DFT results

Al₂LuRu₄Sc₅ in I4/mmm, No. 139 / PBEsol / volume: 17.3 Å³ per atom
Ca₂In₈Sn in Cmmm, No. 65, substitutional Sc on the Ca site (Sc_{Ca}), 1 in 6 / HSE06 / density of states within about 0.4 eV of the Fermi level: 0.438 states/eV per atom